1. m-HfO2, W interstitial, charge -1, spin 1/2, about C1 symmetry, nucleus: W with 5 O at 2.11 to 2.28 Å and 2 Hf at 2.55 to 2.58 Å, part of the defect and with the most spin: r²SCAN on HSE06 geometries (remark: transition-metal guests' couplings missed their lab check; the orbital term is left out, and may be large; the isotropic part lacks core polarization; in a test radical the isotropic part was over 25% off the all-electron value) axial ¹⁸³W hyperfine coupling b (A∥ = a + 2b) -18.7 MHz